DFT results

Task: estimate the DFT (r2SCAN) result for Mg1 S2 Zn1 [Pna21].
Answer: second-order elastic constant C44 23.9 GPa, second-order elastic constant C55 22.4 GPa and second-order elastic constant C66 26.3 GPa

Task: estimate the DFT (r2SCAN) result for SrBiPaO2 [I4mm].
Answer: energy above the convex hull 0.0 meV/atom, crystal binding energy relative to isolated atoms 5.94 eV/atom, density 8.82 g/cc and ΔEf with SOC -2.735 eV/atom

Task: estimate the DFT (r2SCAN) result for Cs1 Nb1 Np1 O6 [Imma].
Answer: computed band gap 1.83 eV

Task: estimate the DFT (r2SCAN) result for Cs2V2O6·H2O [Pbcm].
Answer: second-order elastic constant C11 28.9 GPa, second-order elastic constant C12 17.3 GPa, second-order elastic constant C13 18.9 GPa, second-order elastic constant C22 31.1 GPa, second-order elastic constant C23 15.5 GPa and second-order elastic constant C33 48.2 GPa